Simulation summary

We ran r2SCAN+rVV10 on the reaction Zr(C2H5)* + 3 F* → Zr vacancy + ZrF3(C2H5)(g) at a top Zr atom (originally bonded to 6 F; already out on the surface, 6.4 Å from its lattice site) on F-covered monoclinic ZrO₂(1̄11), 18.0 F atoms/nm² (1.33 nm² supercell with the surface rebuilt) (remark: not checked against measurements; includes a rearrangement of the surface; the surface has many rebuilt forms, and lower ones may exist; the surface is metastable, as it has a lower form) and found that its desorption energy of the volatile etch product is 2.70 eV.
When the reaction Sn(SCH3)3* + F* → Sn vacancy + SnF(SCH3)3(g) at a top Sn atom (originally bonded to 5 O and 1 F) on fluorinated rutile SnO₂(110) surface with F coverage of 9.3 nm⁻² (1.29 nm² supercell) is calculated with HSE06-D3(BJ)//r2SCAN+rVV10 (remark: not checked against measurements; a state may be metastable; sensitive to the slab's thickness), the desorption energy of the volatile etch product is 3.83 eV.
When the reaction Zr(NMe2)4* → Zr vacancy + Zr(NMe2)4(g) at a top Zr atom (originally bonded to 6 F) on amorphous ZrF₄ (1.39 nm² supercell) is calculated with rev-vdW-DF2//r2SCAN+rVV10 (remark: not checked against measurements; a state may be metastable; one site of one small amorphous model), the desorption energy of the volatile etch product is 2.09 eV.
When the reaction Al(CH3COO)3* → Al vacancy + Al(CH3COO)3(g) at a top Al atom (originally bonded to 6 F) on α-AlF₃(011̄2), six-coordinated site (1.92 nm² supercell) is calculated with HSE06-D3(BJ)//r2SCAN+rVV10 (remark: not checked against measurements; a state may be metastable), the desorption energy of the volatile etch product is 6.23 eV.